{"compound": "zinc-blende GaAs", "space_group": "F-43m", "system": "Si on Ga's site next to interstitial H, charge +1, spin 1/2, about C3v symmetry, nucleus: As with 4 Ga at 2.43 to 2.46 Å, 3.66 Å from the atom with the most spin, mean of 3 alike", "method": "r2SCAN on HSE06 geometries", "remark": "this charge is never the stable one", "quadrupole coupling eQVzz/h of ⁷⁵As [MHz]": -7.58, "net spin on the atom (in its Voronoi cell) [electrons]": 0.020}
{"compound": "4H-silicon carbide", "system": "complex formed by an As dopant on a Si site and a vanadium dopant on a Si site, 4H polytype, charge +1, spin 1/2, on the hexagonal site of Si and the quasi-cubic site of Si, about Cs symmetry, nucleus: As with 4 C at 1.91 to 1.93 Å, part of the defect, 3.17 Å from the atom with the most spin", "method": "DD-PBE0 on HSE06 geometries", "quadrupole coupling eQVzz/h of ⁷⁵As [MHz]": -11.3, "net spin on the atom (in its Voronoi cell) [electrons]": 0.016}